Compound & Symmetry & Theory & Remark & ΔE$_{f}$ [eV atom⁻¹] \\
\hline
Mg$_{5}$CdO$_{6}$ & No. 8 & DFT (PBE) & - & -2.5 \\
CdHgS2 & P-6m2 & r2SCAN meta-GGA & doubtful: it includes the strain energy of another functional's geometry & -0.3 \\